| formula | space group | system | method | remark | result |
|---|---|---|---|---|---|
| HgTeWO6 | P-421m | (100) surface, 5.3 Å film | DFT-PBE | - | average nearest-neighbour interatomic distance 1.852 Å; distance between the top and bottom atomic planes of the slab 5.816 Å; minimum nearest-neighbour distance 1.741 Å |
| cubic barium fluoride | Fm-3m, cubic | (1 1 1) surface, t_film = 3.6 Å | DFT-PBE | - | average nearest-neighbour interatomic distance 2.701 Å; distance between the top and bottom atomic planes of the slab 1.727 Å; minimum nearest-neighbour distance 2.701 Å |
| tetragonal LaNi2Ge2 | I4/mmm, tetragonal | (1 0 0) surface, t_film = 8.3 Å | DFT-PBEsol | - | average nearest-neighbour interatomic distance 2.448 Å; distance between the top and bottom atomic planes of the slab 6.609 Å; minimum nearest-neighbour distance 2.317 Å |
| rhombohedral Al2CS | R3m, rhombohedral | (11-20) surface, t_film = 13.8 Å | DFT-PBE | - | average nearest-neighbour interatomic distance 2.022 Å; distance between the top and bottom atomic planes of the slab 12.64 Å; minimum nearest-neighbour distance 1.843 Å |
| GaAl5N6 | P31m | (10-10) surface, 4.7 Å film | DFT-PBEsol | - | average nearest-neighbour interatomic distance 1.830 Å; distance between the top and bottom atomic planes of the slab 3.233 Å; minimum nearest-neighbour distance 1.795 Å |
| tantalum monocarbide (TaC) | - | thin film exposing the (110) face, approx. thickness 9 Å, Hf instead of the outermost Ta | DFT-PBEsol | - | average nearest-neighbour interatomic distance 2.182 Å; thickness between the outermost atoms 7.807 Å; nearest-neighbour distance from a substitution site to the rest of the slab 2.179 Å |
| trigonal SrMn2As2 | P-3m1, trigonal | (11-20) surface, t_film = 7.9 Å | DFT-PBEsol | not the ground state | average nearest-neighbour interatomic distance 2.499 Å; distance between the top and bottom atomic planes of the slab 6.329 Å; minimum nearest-neighbour distance 2.359 Å |
| orthorhombic FeSnAs | Pmn2_1, orthorhombic | (1 0 0) surface, t_film = 7.5 Å | DFT-PBEsol | doubtful | average nearest-neighbour interatomic distance 2.290 Å; distance between the top and bottom atomic planes of the slab 6.162 Å; minimum nearest-neighbour distance 2.154 Å |